According to DFT (PBE), TaPtSe4 (P2/m) has an electronic DOS in a window of about ±0.2 eV centered on the Fermi energy of 0.522 states/eV per atom.
According to DFT (PBE), Sc2OSeTe (R3m) has an electronic DOS in a window of about ±0.2 eV centered on the Fermi energy of 0.156 states/eV per atom.
According to DFT (PBEsol), MnVAsSb (P3m1) has an electronic DOS in a window of about ±0.2 eV centered on the Fermi energy of 0.755 states/eV per atom, a Fermi velocity averaged over the Fermi surface of 2.124 10⁵ m/s, a spin polarization around the Fermi energy of -10.46 % and a largest local spin magnetic moment μ_spin of 2.645 Bohr magnetons.
According to DFT (LDA), Sr2TiNbO6 (P4/mmm) ((001)-plane biaxial strain: +1.5%) has an electronic DOS in a window of about ±0.2 eV centered on the Fermi energy of 0.217 states/eV per atom.
At the DFT (r2SCAN) level, Pb2BiTaO6 (P4/mmm) (under an applied pressure of 9 GPa) shows an electronic DOS in a window of about ±0.2 eV centered on the Fermi energy of 0.200 states/eV per atom.
At the DFT (LDA) level, ZnB2CSi (Pmn2_1) (under an applied pressure of 1.5 GPa) (remark: doubtful: it relaxed to a cell whose proportions differ from the given one's by over 8%) shows an electronic DOS in a window of about ±0.2 eV centered on the Fermi energy of 0.119 states/eV per atom.
At the r2SCAN+rVV10 level, ZrTiN2 (P-6m2) shows an electronic DOS in a window of about ±0.2 eV centered on the Fermi energy of 0.279 states/eV per atom.
At the revPBE level, LaGa2 (P6/mmm) shows an electronic DOS in a window of about ±0.2 eV centered on the Fermi energy of 0.528 states/eV per atom and a Fermi velocity averaged over the Fermi surface of 4.860 10⁵ m/s.
According to DFT (LDA), TaSiC2 (P3m1) has an electronic DOS in a window of about ±0.2 eV centered on the Fermi energy of 0.297 states/eV per atom.
According to WC, Sc3LaB (Pm-3m) has an electronic DOS in a window of about ±0.2 eV centered on the Fermi energy of 1.405 states/eV per atom.
According to PW91, hexagonal diplatinum silicide ((0001)-plane biaxial strain: -1.2%) has an electronic DOS in a window of about ±0.2 eV centered on the Fermi energy of 0.215 states/eV per atom, a total energy per atom referenced to zero strain of 2.319 meV atom⁻¹ and a mean in-plane stress (negative in compression) of -2.179 GPa.
At the DFT (LDA) level, LiP2VSe6 (C2) (remark: doubtful: the average over energy may be far from the value at the Fermi level itself, and can even change the other way) shows an electronic DOS in a window of about ±0.2 eV centered on the Fermi energy of 0.550 states/eV per atom.
At the RPBE level, Ti2SiGe (C2/m) (-3.6% biaxial strain in the (010) plane) shows an electronic DOS in a window of about ±0.2 eV centered on the Fermi energy of 0.476 states/eV per atom.
According to DFT (PBEsol), IrRh2Al (P4/mmm) (fixed IrCo2Al cell) (remark: doubtful) has an electronic DOS in a window of about ±0.2 eV centered on the Fermi energy of 0.967 states/eV per atom.
At the DFT (PBE) level, RuCoSi4 (R-3m) shows an electronic DOS in a window of about ±0.2 eV centered on the Fermi energy of 0.357 states/eV per atom.
According to revPBE, InNiPdSn (P3m1) has an electronic DOS in a window of about ±0.2 eV centered on the Fermi energy of 0.548 states/eV per atom and a Fermi velocity averaged over the Fermi surface of 5.382 10⁵ m/s.
At the LDA+U level, SnCuO2 (P4mm) shows an electronic DOS in a window of about ±0.2 eV centered on the Fermi energy of 0.413 states/eV per atom and a Fermi velocity averaged over the Fermi surface of 3.384 10⁵ m/s.
According to DFT (PBEsol), tulameenite (FePt2Cu) (remark: not the ground state) has an electronic DOS in a window of about ±0.2 eV centered on the Fermi energy of 0.763 states/eV per atom, a Fermi velocity averaged over the Fermi surface of 3.595 10⁵ m/s, a spin polarization around the Fermi energy of -59.58 %, a largest local spin magnetic moment μ_spin of 3.136 Bohr magnetons, a Drude plasma energy ħω_p averaged over directions of 6.014 eV and a basal-plane Drude plasma energy ħω_p of 5.921 eV.
At the DFT (PBE) level, a 2D sheet of HfSnSe4 (uniaxial ε = -2% along the shortest lattice translation) shows an electronic DOS in a window of about ±0.2 eV centered on the Fermi energy of 0.183 states/eV per atom and a σ2D (uniaxial, tensile positive) of -1.334 N/m.
At the DFT (PBEsol) level, Ti2CdC2 (P4mm) (at 10 GPa) shows an electronic DOS in a window of about ±0.2 eV centered on the Fermi energy of 0.338 states/eV per atom.
At the PW91 level, KCu2Se2 (I4/mmm) shows an electronic DOS in a window of about ±0.2 eV centered on the Fermi energy of 0.512 states/eV per atom.
According to DFT (r2SCAN), Ir2GaSb (P-6m2) has an electronic DOS in a window of about ±0.2 eV centered on the Fermi energy of 0.374 states/eV per atom and a Fermi velocity averaged over the Fermi surface of 7.792 10⁵ m/s.
According to DFT (LDA), Ag3Cu3Sn2 (Pm) ((001)-plane biaxial strain: +2.4%) has an electronic DOS in a window of about ±0.2 eV centered on the Fermi energy of 0.257 states/eV per atom.
At the DFT (PBEsol) level, CrCdSTe (P3m1) (+1% strain along the [1-100] axis, no transverse cell relaxation) shows an electronic DOS in a window of about ±0.2 eV centered on the Fermi energy of 0.548 states/eV per atom, a Fermi velocity averaged over the Fermi surface of 3.490 10⁵ m/s, a spin polarization around the Fermi energy of 2.46 %, a largest local spin magnetic moment μ_spin of 3.207 Bohr magnetons, a total energy per atom referenced to zero strain of 0.464 meV atom⁻¹ and a tension-positive uniaxial stress of 0.863 GPa.
At the revPBE level, TaOTe (Pmn2_1) shows an electronic DOS in a window of about ±0.2 eV centered on the Fermi energy of 0.613 states/eV per atom.
At the DFT (r2SCAN) level, CoAgSn2 (Pmn2_1) shows an electronic DOS in a window of about ±0.2 eV centered on the Fermi energy of 0.511 states/eV per atom.
According to DFT (r2SCAN), Sr2CuO3 (Immm) (-1.5% uniaxial strain along [010]) has an electronic DOS in a window of about ±0.2 eV centered on the Fermi energy of 0.118 states/eV per atom, a total energy per atom referenced to zero strain of 1.858 meV atom⁻¹ and a tension-positive uniaxial stress of -2.687 GPa.
According to TPSS, NbW2CN2 (P-6m2) (+2.4% uniaxial strain along [0001]) has an electronic DOS in a window of about ±0.2 eV centered on the Fermi energy of 0.306 states/eV per atom.
At the DFT (PBE) level, Tl2VCS (P-6m2) shows an electronic DOS in a window of about ±0.2 eV centered on the Fermi energy of 0.552 states/eV per atom, a spin polarization around the Fermi energy of 68.74 % and a largest local spin magnetic moment μ_spin of 0.959 Bohr magnetons.
According to r2SCAN+rVV10, Ga3Al (I4/mmm) (at 8 GPa) has an electronic DOS in a window of about ±0.2 eV centered on the Fermi energy of 0.381 states/eV per atom and a Fermi velocity averaged over the Fermi surface of 15.12 10⁵ m/s.
According to DFT (PBE), Pb3Si5 (P1) (fixed Sn3Si5 cell) has an electronic DOS in a window of about ±0.2 eV centered on the Fermi energy of 0.455 states/eV per atom.
At the DFT (PBEsol) level, Cr3CoAs4 (P2/m) shows an electronic DOS in a window of about ±0.2 eV centered on the Fermi energy of 0.762 states/eV per atom, a spin polarization around the Fermi energy of -0.32 % and a largest local spin magnetic moment μ_spin of 2.363 Bohr magnetons.